Computed values

formula  system  method  remark  hole–dopant scattering potential (rms matrix element × cell volume) for states 0.73 Å⁻¹ apart and 0.26 eV from the band edge [eV Å³]
F-43m InAs with [C_As] = 1.1×10²¹ cm⁻³ (6.25% of As sites)  periodic dopant array, charge state q = 0, cell fixed to the undoped r2SCAN+rVV10 lattice, no SOC  HSE06 on r²SCAN geometries  not checked against measurements  29